Calculated properties

formula	symmetry	case	theory	remark	result
In3GaP4 (1 0 0) surface	I-42m	11.5 Å thick film	DFT-LDA	doubtful: it includes the strain energy of another functional's geometry	γ_surf 1.12 J/m^2
TaRh	-	(001) thin film, thickness ≈ 11 Å, indexed as {0001} in the underlying hexagonal cell	PBEsol+DMFT	-	maximum dynamically screened moment of a d shell in the paramagnetic state 0.058 μB; highest instantaneous on-site magnetic moment of the d electrons 1.262 μB; quasiparticle mass renormalisation 1.035
Hf4CoZn	P4/mmm	-	r²SCAN	-	cell volume per atom 18.7 Å^3/atom
Ge6Si5C3	Cm	neutral Ge vacancy defect (site 6 of 6), 28-atom simulation cell	r2SCAN+SOC	-	electronic DOS in a window of about ±0.4 eV centered on the Fermi energy 0.092 states/eV per atom
Sc3NiZn2 (0 1 0) surface	Cmmm	13.7 Å thick film	MS-PBEl	doubtful	electronic DOS in a window of about ±0.2 eV centered on the Fermi energy 0.744 states/eV per atom
KInO2 (11-20) surface	P63/mmc	6.6 Å thick film	r2SCAN+D4	-	γ_surf 1.03 J/m^2
ZrTiAg (1 1 0) surface	P4/nmm	9.8 Å thick film	PBEsol+DMFT	-	calculated band-gap energy 0.00 eV
CaRuBN (1 0 0) surface	P4/nmm	3.6 Å thick film	r²SCAN	-	γ_surf 1.76 J/m^2
V4MnIr5	P4/mmm	-	r²SCAN	doubtful	maximum spin magnetic moment on a single atom 3.566 μB
Ti4InSnC2 (11-20) surface	P-6m2	7.8 Å thick film	GGA-PBEsol	-	workfunction 3.60 eV
HfZr5NbN7	R3m	-	N12	-	electronic DOS in a window of about ±0.4 eV centered on the Fermi energy 0.347 states/eV per atom
β-tellurium trioxide	-	Be at the Te position, 1 out of 8	optB88-vdW	-	cell spin magnetic moment 4 μB; maximum spin magnetic moment on a single atom 0.499 μB